DFT results

## Co (Fm-3m), suspended (110)-oriented film, 0.73 nm in thickness,, 6 atomic layers, 300 K, current along [1-10]
PBEsol results
remark: not checked against measurements
ballistic conductance per unit width G/W: 12.8 G₀/nm
ballistic electrical conductance divided by cross-section area: 1.35 ×10¹⁵ S/m²
bulk-normalized ballistic conductance per area: 0.813
conductivity normalised by its bulk value at the same constant τ: 0.819
majority-spin fraction of the ballistic conductance: 40 %